DFT results

When Cu solute in TiB₂ (titanium diboride) in P6/mmm, No. 191 (rich conditions defined by equilibrium with the elemental solids or by vacancy formation energies falling to zero, other intermetallic or compound phases disregarded) is calculated with PBEsol on r2SCAN geometries (remark: the same calculation in r2SCAN missed its lab check; may not be converged with the cell's size; this route is in doubt), the equilibrium activation energy of diffusion by Ti vacancies, from its most stable site (Ti-rich) is 13.87 eV and the equilibrium activation energy of diffusion by Ti vacancies, from its most stable site (B-rich) is 7.20 eV. When the Ru–vacancy pair (Vac_Au–Ru_Au) in fcc gold (in the lowest-energy configuration along its migration path) is calculated with RPBE, the local moment on the solute is 1.2 μB and the change in the total moment from the defect is 1.4 μB. When P6_3mc AlN ((0001) growth plane, -1% biaxial strain) is calculated with r2SCAN+rVV10 (remark: not checked against measurements), the static permittivity perpendicular to c (at fixed strain) is 7.59 and the static permittivity along c (at fixed strain) is 8.97. When the transition-state structure for vapor-phase formation of Hf(CH₃)Cl₃ and SiCl(OSiH₃)₃ from HfCl₄ and Si(CH₃)(OSiH₃)₃ (singlet path; second reactant: a molecular model of a methyl; surface modeled: a low-k organosilicate) is calculated with ωB97X-D3(BJ) (remark: another of the model's groups binds in the highest saddle, which may lie too low), the Si-Cl distance (forming bond) is 2.11 Å and the Si-Cl Mayer bond order (forming bond) is 0.93. We ran harmonic transition-state theory on optB88-vdW//rev-vdW-DF2 on splitting of chemisorbed CH₃C into adsorbed CH₃ and adsorbed C on C54-TiSi₂(111) terminated by Si (remark: the same calculation in rev-vdW-DF2 missed its lab check on barriers) and found that its log10 of the forward rate constant in s⁻¹ (200 °C) is 0.4, its log10 of the forward rate constant in s⁻¹ (300 °C) is 2.6 and its log10 of the forward rate constant in s⁻¹ (400 °C) is 4.2. When the etch step F(g) → F (on its neighbour Ge), with none of the surface's bonds parted (the first reaction of F• near the Ge-Ge back bond of (*Ge)GeF3; once the site has reacted with 2 F2) on Si₀.₅Ge₀.₅(100) 2×1 with a single F bonded to each dimer atom (A = 1.22 nm² per surface cell) is calculated with r2SCAN+rVV10 (remark: not checked against measurements; its electronic state is in doubt; one random arrangement of the alloy; the product is barely a minimum), the reaction energy (from the separated reactants to the product) is -2.79 eV. We ran PBE0-D3(BJ)//ωB97X-D3(BJ) on the gas-phase dissociative ionization e⁻ + LaCl3(C2H4) → LaCl3⁺ + C2H4 + 2 e⁻ (remark: not checked against measurements) and found that its thermochemical threshold energy at 0 K is 10.61 eV. When one NH3 molecule in amorphous sp²-bonded BN (at one cell's lowest site, centred 2.39 Å from the nearest atom of the undisturbed glass, closest contact N to B 1.55 Å, at rest) is calculated with r2SCAN+rVV10 (remark: the glass is a bond-switching model; bonds of the glass change; for the intact gas, which may also react with the glass; counted from a lower form of the glass), the Bader charge of the molecule is -0.04 e, the longest bond length in the molecule is 1.092 Å, the largest displacement of an atom of the glass is 1.95 Å and the strain energy of the glass is 0.94 eV.